DFT results

Task: estimate the r2SCAN+rVV10 result for cubic ZnS(110)/Sc2S3(001).
Answer: ideal work of separation 1.21 J m-2, d_min (film–substrate) 2.32 angstrom and interfacial dipole energy 0.603 eV

Q: What does r2SCAN+rVV10 give for YPO4(100)/CaMg2N2(0001)?
A: The ideal work of separation is 1.06 J m-2, the d_min (film–substrate) is 1.99 angstrom and the interfacial dipole energy is 1.63 eV.

Task: estimate the r2SCAN+rVV10 result for Al(110)/Mo(110), fit 2.
Answer: ideal work of separation 4.13 J m-2, d_min (film–substrate) 2.58 angstrom and interfacial contact potential -0.706 eV

Task: estimate the r2SCAN+rVV10 result for LaMg2(110)/RbNdSe2(10-14) (remark: this method failed a lab check: work of separation).
Answer: ideal work of separation 0.823 J m-2

Q: What does r2SCAN+rVV10 give for Cr2AlC(10-10)/LaZn5(10-10)?
A: The ideal work of separation is 2.57 J m-2, the d_min (film–substrate) is 2.55 angstrom and the interfacial contact potential is 0.269 eV.

Q: What does r2SCAN+rVV10 give for Ti(0001)/Ho(0001)?
A: The ideal work of separation is 3.16 J m-2, the d_min (film–substrate) is 2.90 angstrom and the interfacial contact potential is 1.22 eV.

Q: What does r2SCAN+rVV10 give for Sn(100)/Nb5Si3(101)?
A: The ideal work of separation is 2.55 J m-2, the d_min (film–substrate) is 2.85 angstrom and the interfacial contact potential is 0.495 eV.

Q: What does r2SCAN+rVV10 give for BaAl2O4(0001)/K3Bi(0001)?
A: The ideal work of separation is 0.870 J m-2, the d_min (film–substrate) is 2.54 angstrom and the interfacial dipole energy is 1.42 eV.

Task: estimate the r2SCAN+rVV10 result for P6422 TaSi2(10-11) on Fm-3m Au(111).
Answer: ideal work of separation 2.72 J m-2, d_min (film–substrate) 2.41 angstrom and interfacial contact potential -0.601 eV

Task: estimate the r2SCAN+rVV10 result for TiH2(112)/Ba2PCl(10-14), fit 2 (remark: this method failed a lab check: work of separation).
Answer: ideal work of separation 1.45 J m-2

Q: What does r2SCAN+rVV10 give for Ta2C(0001)/FePd(100), fit 3?
A: The ideal work of separation is 4.47 J m-2, the d_min (film–substrate) is 2.54 angstrom and the interfacial contact potential is 1.12 eV.

Task: estimate the r2SCAN+rVV10 result for R-3m KNdS2(0001) on F-43m GaAs(111)A, fit 3.
Answer: ideal work of separation 0.297 J m-2, d_min (film–substrate) 3.39 angstrom and interfacial dipole energy -1.50 eV

Q: What does r2SCAN+rVV10 give for Im-3m Na(100) on Fm-3m Ir(100), fit 2?
A: The ideal work of separation is 2.38 J m-2, the d_min (film–substrate) is 2.87 angstrom and the interfacial contact potential is -3.01 eV.

Task: estimate the r2SCAN+rVV10 result for Pt3Ge2(100)/hexagonal La(0001).
Answer: ideal work of separation 3.80 J m-2, d_min (film–substrate) 2.81 angstrom and interfacial contact potential 1.64 eV

Task: estimate the r2SCAN+rVV10 result for Ti5Al2C3(0001)/Co2Al9(101).
Answer: ideal work of separation 3.86 J m-2, d_min (film–substrate) 2.40 angstrom and interfacial contact potential 0.534 eV

Task: estimate the r2SCAN+rVV10 result for Ho(10-11)/TiSi(001).
Answer: ideal work of separation 2.99 J m-2, d_min (film–substrate) 2.79 angstrom and interfacial contact potential -0.721 eV

Q: What does r2SCAN+rVV10 give for YSi(010)/Ru(10-10), fit 2?
A: The ideal work of separation is 4.16 J m-2, the d_min (film–substrate) is 2.44 angstrom and the interfacial contact potential is -2.36 eV.

Task: estimate the r2SCAN+rVV10 result for Ti3B4(001)/Ti(0001).
Answer: ideal work of separation 3.62 J m-2, d_min (film–substrate) 2.64 angstrom and interfacial contact potential -0.983 eV

Q: What does r2SCAN+rVV10 give for CaSe(100)/Sb2Te2Se(0001)?
A: The ideal work of separation is 0.307 J m-2, the d_min (film–substrate) is 3.48 angstrom and the interfacial dipole energy is -0.293 eV.

Task: estimate the r2SCAN+rVV10 result for ferroelectric orthorhombic HfO2(210)/ZnGeN2(010).
Answer: ideal work of separation 1.95 J m-2, d_min (film–substrate) 1.81 angstrom and interfacial dipole energy -0.484 eV

Q: What does r2SCAN+rVV10 give for Li(110)/PdSi(011)?
A: The ideal work of separation is 2.25 J m-2, the d_min (film–substrate) is 2.41 angstrom and the interfacial contact potential is -1.54 eV.

Task: estimate the r2SCAN+rVV10 result for I4/mmm TiAl3(112) on R-3 Mo3Te4(10-11).
Answer: ideal work of separation 1.46 J m-2, d_min (film–substrate) 2.75 angstrom and interfacial contact potential -0.768 eV

Task: estimate the r2SCAN+rVV10 result for P63/mcm Ti5Si3(0001) on P63/mmc Ti(10-10), fit 4.
Answer: ideal work of separation 4.21 J m-2, d_min (film–substrate) 2.42 angstrom and interfacial contact potential -0.711 eV

Q: What does r2SCAN+rVV10 give for CrSb(10-11)/hexagonal BN(0001), fit 2 (remark: this method failed a lab check: work of separation)?
A: The ideal work of separation is 0.510 J m-2.